{"compound": "bare (110)-oriented molybdenum surface", "system": "surface Mo atom (bonded to 10 Mo, and to C of the adsorbate; level with the adsorbate-free surface's top heavy atom; one of 3 alike) beside the adsorbed product of the step NMe2* → NMe* + CH3* (earlier: NMe2 is adsorbed alone), adsorbed at a surface density of 0.89 × 10¹⁴ per cm²", "method": "RPBE ΔSCF on r²SCAN+rVV10 geometries", "remark": "its lab check passed, but had no case like this; the product may have lower forms", "Mo 3d5/2 XPS peak position on a Fermi-referenced binding-energy scale calibrated with one measured line [eV]": 227.73, "binding energy offset of the molybdenum 3d5/2 photoemission peak from the substrate's own peak [eV]": -0.16}